Simulation summary

r2SCAN gives the (10-13) face of hexagonal BaCaHg4 (P6/mmm) an E_surf of 0.60 J m⁻².
r2SCAN predicts that the (110) face of orthorhombic CaFeCoB6 (Imm2) has an E_surf of 2.13 J m⁻².
r2SCAN predicts that the (10-10) face of hexagonal BaLa3LuSi3O13 (P6_3) has an E_surf of 1.35 J m⁻².
r2SCAN gives the (331) surface of Ca2InPb (Fm-3m) an E_surf of 0.62 J m⁻².